Computed values

At the DFT-PBE level, FeCo2Ni (Cmmm) (-0.5% biaxial strain in the (001) plane) shows a cell volume per atom of 11.0 Å^3/atom.